When an isolated Cr adatom on single-layer MoSe2 is calculated with HSE06+D3(BJ)//r2SCAN+rVV10 (remark: the same calculation in r2SCAN+rVV10 missed its lab check on metal adatoms), the atomic adsorption energy with respect to the isolated atom (negative means binding) is -1.216 eV.
When sulfur incorporated on the oxygen sublattice complexed with strontium incorporated on the hafnium sublattice in monoclinic hafnia (charge +1, spin 1/2, on the O site with 3 Hf at a mean 2.08 Å, about C1 symmetry, nucleus: Hf with 7 O at 2.09 to 2.25 Å and 1 S at 2.57 Å, 2.57 Å from the atom with the most spin) is calculated with HSE06 (remark: this charge is never the stable one), the N↑ − N↓ in the atom's Voronoi cell is 0.002 electrons and the integrated d spin density inside the atomic PAW sphere is 0.001 electrons.
We ran RPBE on a single Mn atom adsorbed at an A-type, square-microfaceted step of Ti(0001) (remark: the same calculation in r2SCAN+rVV10 missed its lab check on metal adatoms; the adatom is metastable, as it's lower once it enters or rearranges the surface; functionals disagree on its spin) and found that its E_ads at the step foot (vs. free atom, negative = bound) is -3.198 eV.
We ran HSE06 on gallium incorporated on the aluminum sublattice complexed with an interstitial hydrogen atom in alpha-aluminum oxide in R-3c (spin state with total moment 0 μB for defect charge +1 and 1 μB for defect charge 0, metastable form of the defect at charge +1) (remark: one charge is never the lowest (negative U); the carrier changes its orbital on the way; one vibration describes it poorly; from an extrapolated curve; such barriers missed their lab check, and real ones can be far lower) and found that its classical barrier for electron capture at charge state +1 (configuration-coordinate diagram) is 0.42 eV and its Marcus barrier for electron capture in charge state +1 is 0.26 eV.